free-standing wz-GaN(0001) (bulk space group P6_3mc, thickness of 5 cation layers), pristine surface | r²SCAN+rVV10 (remark: not checked against measurements; it may have no barrier to the lower form; only metastable) | ⟨d$_{M}$–N⟩ for μ_3-N at the negative polar surface: 1.87 Å | avg. N Bader charge (bound to 3 cations, negative polar face): -1.41 e
amorphous indium gallium zinc oxide with an atomic ratio of In:Ga:Zn = 1:1:2, Zn atom (neighbours O at 1.94, 1.98, 2.17 and 2.26 Å; nearest metal Ga at 2.72 Å; 2.15 Å from the defect) at an O vacancy (charge +1; the missing O was bonded to 1 In, 1 Ga and 2 Zn; nearest metals Zn at 2.2 Å, Ga at 2.3 Å, In at 2.5 Å, Zn at 2.7 Å and Zn at 2.9 Å) | r2SCAN meta-GGA (remark: not checked against measurements; a learned potential made the glass; the isotropic part lacks core polarization; this form is never the stable one in HSE06) | isotropic part of the ⁶⁷Zn hyperfine interaction: 109 MHz | ⁶⁷Zn hyperfine principal value (smallest in magnitude): 99.0 MHz | ⁶⁷Zn hyperfine tensor eigenvalue of second-largest magnitude: 107 MHz | largest-magnitude principal component of the zinc-67 hyperfine interaction: 120 MHz
amorphous HfO$_{2}$ with 6.7×10¹⁴ OH/cm², reaction HfCl4 → HfCl3* + Cl* at a full inhibitor layer of iodoethane (bound by EtI → C2H5* + I*; 1.7 per nm²), 1.19 nm² periodic slab, gas held at 10 Pa | transition-state theory on HSE06-D3(BJ)//r²SCAN+rVV10 (remark: not checked against measurements; one patch of a glass that a learned potential made; the product can fall back, so it assumes a further step that takes 1 s; with estimated vibrations) | log10 of the site-normalized net reaction rate in s⁻¹ at 150 °C, with competing channels neglected: -6.8 | log10 of the site-normalized net reaction rate in s⁻¹ at 250 °C, with competing channels neglected: -5.4 | log10 of the site-normalized net reaction rate in s⁻¹ at 350 °C, with competing channels neglected: -4.4
an O vacancy holding one H in amorphous In-Ga-Zn oxide (In:Ga:Zn = 1:4:1), charge +1, with H bonded to Zn at 1.71 Å, Zn at 1.79 Å, In at 2.32 Å, and 2.61 Å from the nearest O | r2SCAN meta-GGA (remark: a learned potential made the glass; this method's wavenumbers just missed their lab check) | harmonic ν$_{max}$ of H: 1289 cm^-1 | Bader charge of the hydrogen atom: -0.47 e
Ge(100)-(2×1), with one H on each dimer atom, inhibitor layer of (dimethylamino)trimethylsilane (bound by SiMe3(NMe2) + H* → SiC3H9* + C2H7N), 1.28 nm² cell | rev-vdW-DF2//r²SCAN+rVV10 (remark: r2SCAN+rVV10 missed its lab check on layers' densities and losses; the full layer is unfavourable at 200 °C and 100 Pa; this layer may not form) | saturation coverage θ$_{sat}$ (filled until no sites remain or further molecules gain over 0.5 eV less than the first): 2.3 molecules per nm²
Al_N in the TiN(111)–m-HfO$_{2}$(001)–TiN(111) capacitor stack, outermost electrode layer at interface 1, site coordinated by 6 Ti, 6.3×10¹³ cm⁻² | HSE06 hybrid DFT (remark: one site in one model; the defect moves or rebonds away from this site) | charge state of the Al atom by Bader charge partitioning: 0.62 e
amorphous InGaZnO4, Ga atom (bonded to 4 O; 3.94 Å from the defect) at interstitial H (charge -1; as H on metal; nearest metals Zn at 1.7 Å, Ga at 1.9 Å, In at 3.0 Å, In at 3.3 Å and Zn at 3.4 Å) | r2SCAN meta-GGA (remark: such values missed their lab check; a learned potential made the glass; usually not the lowest form at this charge; the sign means little, as η is near 1) | ⁷¹Ga quadrupole coupling C_Q (eQV_zz/h): -14.3 MHz | η (EFG): 1
4H-SiC(0001) with single-bilayer steps and hydrogen passivation everywhere but the reaction site, reaction H(g) + SiH2Cl* → SiH2* + HCl(g) (abstraction by a radical) at a surface C atom at a step's edge, co-adsorbed H on an adjacent C, slab supercell with 2.62 nm² surface area per side | rev-vdW-DF2//r²SCAN+rVV10 (remark: not checked against measurements) | precursor-state adsorption energy before reaction (negative = bound): -0.12 eV
C (P6$_{3}$/mmc, No. 194), graphite-type structure, (0001)[1$\bar{1}$00] shear, all other stress components relaxed | r²SCAN+rVV10 (remark: past the peak, where the crystal may have given way) | separation of the neighboring carbon atoms pulled apart most when sheared to 7% strain: 1.417 Å
ZrO$_{2}$:Ce in the polar orthorhombic phase at 12.5% cation substitution, the dopants filling adjacent (100) cation planes in turn, unstrained Zr$_{28}$Ce$_{4}$O$_{64}$ supercell | r²SCAN+rVV10 | cell volume per cation: 34.83 Å³ | average polar anion displacement relative to the fluorite structure: 0.280 Å
AlCpCl adsorbed on Al-terminated Al3Ti(110) | rev-vdW-DF2 (remark: this method missed its lab check) | formation energy taking Al(s), CH$_{4}$(g), HCl(g) and H$_{2}$(g) as the reference states: 3.08 eV
clean copper (111) surface, reaction HfCpCl3 → Hf(C5H5)Cl2* + Cl* (HfCpCl3 = trichloro(cyclopentadienyl)hafnium), 0.88 nm² periodic slab, gas held at 10 Pa | transition-state theory on r²SCAN+rVV10 (remark: this method missed its lab check on sticking probabilities; the product can fall back, so it assumes a further step that takes 1 s) | log10 of the site-normalized net reaction rate in s⁻¹ at 150 °C, with competing channels neglected: 1.2 | log10 of the site-normalized net reaction rate in s⁻¹ at 250 °C, with competing channels neglected: -1.6 | log10 of the site-normalized net reaction rate in s⁻¹ at 350 °C, with competing channels neglected: -3.5 | log10 of the site-normalized net reaction rate in s⁻¹ at 450 °C, with competing channels neglected: -4.9
tetragonal (P42/nmc) ZrO$_{2}$ with Ce on 6.25% of the cation sites, the dopants occupying adjacent cation planes in turn, normal to the b axis of the polar phase, unstrained Zr$_{30}$Ce$_{2}$O$_{64}$ supercell | r2SCAN meta-GGA (remark: not checked against measurements) | ⟨ε$_{∞}$⟩: 5.20
amorphous indium gallium zinc oxide with an atomic ratio of In:Ga:Zn = 2:1:3, hydroxyl's O at interstitial H (charge -1; with two electrons trapped on metals) | r²SCAN ΔSCF (remark: a learned potential made the glass; most sites may ionize in a larger cell; most sites include a lasting rearrangement of the glass; most sites are probably less stable than at charge +1) | site-to-site variation (1σ) in the O 1s core-level shift across 8 sites: 0.46 eV
MeOH adsorbed on amorphous Al2O3 with 7.2 OH per nm², molecularly adsorbed at 0.90 per nm² | ωB97M-V//r²SCAN+rVV10 (remark: not checked against measurements; one small patch, and a learned potential made the glass; the surface is metastable, as it has a lower form) | E$_{slab}$+ads − E$_{slab}$ − E$_{ads}$,free: -1.10 eV
orthorhombic Hf0.5Zr0.5O2(100) on amorphous SiO2, O atom (bonded to 2 Si at 1.61 to 1.62 Å with an angle of 144°; 5.9 Å into the amorphous SiO2 from the interface) in a stack | HSE06 hybrid DFT (remark: one small model of the interface; the alloy is an ordered stand-in) | q$_{IAO}$(O) in the ground state: -0.92 e
gas-phase reaction Bi(tBu)3 → Bi(tBu)2 + tBu | PBE0-D3(BJ) (remark: not checked against measurements) | bond dissociation enthalpy at 298 K: 156.3 kJ mol⁻¹ | entropy of reaction, ΔS$_{rxn}$ (T = 298 K, P = 1 bar): 221 J/(mol K)
the Σ5 (110)/(7-10)[001] asymmetric tilt grain boundary in diamond-cubic Si | r2SCAN meta-GGA | nearest-neighbor Si-Si distance: 2.31 Å
threefold-coordinated Ga atom with one dangling bond and three N neighbours, near the interface between SiO$_{2}$ and GaN(1$\bar{1}$00), 0.7 Å into the GaN from interface 1, total charge 0, reaction: Ga• + H2 → Ga-H + H | HSE06 hybrid DFT (remark: one path at one site in one model; a doubtful saddle; no saddle lies above both ends; not checked against measurements) | ΔE‡ (forward): 0.97 eV
reaction Rh(cod)(Cp)* → Rh(cyclo[CCHCHCHCH])(cod)* + H* on Rh(111) precovered with 5.1 O per nm², 1.57 nm² cell, cod: 1,5-cyclooctadiene | RPBE//rev-vdW-DF2 (remark: the barrier may be too high, as the path starts above the reactants' lowest state; any barrier to entering the layer is left out) | E$_{TS}$ relative to the gas-phase reactant: 1.08 eV
K (Fm$\bar{3}$m, No. 225), r2SCAN-relaxed structure | HSE06 + Boltzmann transport with a constant mean free path (remark: not checked against measurements) | orbital MR (B ⊥ I, Bλ = 100 T nm, three-axis average): 0.00 % | orbital MR (B ⊥ I, Bλ = 1000 T nm, three-axis average): 0.001 % | orbital Δρ$_{∥}$/ρ$_{0}$ averaged over three axes at Bℓ = 100 T·nm: 0.00 % | orbital Δρ$_{∥}$/ρ$_{0}$ averaged over three axes at Bℓ = 1000 T·nm: 0.001 %
amorphous indium gallium oxide with an atomic In:Ga ratio of 3:1, In atom (neighbours O at 2.07, 2.16, 2.18, 2.31 and 2.37 Å; nearest metal In at 3.23 Å; 2.38 Å from the defect) at an O vacancy (charge +1; the missing O was bonded to 4 In; nearest metals In at 2.2 Å, In at 2.3 Å, In at 2.3 Å, In at 2.4 Å and In at 3.6 Å) | LAK on r²SCAN geometries (remark: a learned potential made the glass; it may ionize in a larger cell; this form is never the stable one in HSE06) | N$_{s}$↑ − N$_{s}$↓ in the atom's PAW sphere: 0.011 electrons | p-projected spin density integrated over the atomic PAW sphere: 0.008 electrons | d-orbital spin population in the atom's PAW sphere: 0.005 electrons
non-crystalline Si$_{3}$N$_{4}$ with 4.3 surface NH$_{2}$ and 4.3 surface NH per square nanometer, reaction N-H* + Ru(EtCp)(dmpd) → N-Ru(dmpd)* + EtCpH (Ru(EtCp)(dmpd) = (2,4-dimethylpentadienyl)(ethylcyclopentadienyl)ruthenium) at a full inhibitor layer of acetic acid (bound by AcOH + NH2* → C2H3O2* + NH3; 4.3 per nm²), 1.16 nm² periodic slab, gas held at 10 Pa | transition-state theory on HSE06-D3(BJ)//r²SCAN+rVV10 (remark: not checked against measurements; a spectator ligand has slipped on or left its metal; its edge-sharing tetrahedra may be unusually reactive; one patch of a glass that a learned potential made; the slab has a lower form; with estimated vibrations) | base-10 logarithm of the unimolecular rate constant from the adsorbed state in s⁻¹ at 250 °C: -22.9
RuAl(110) (clean surface), C atom (bonded to F, and to 2 Ru of the surface) of intact adsorbed CF, adsorption density 1.00 nm⁻² | r²SCAN+rVV10 (remark: at best metastable, as a reacted form is lower) | d(C–F): 1.33 Å | bond length between adsorbate C and surface Ru: 1.92 Å | vertical offset Δz from the highest non-H atom of the pre-adsorption surface: 1.3 Å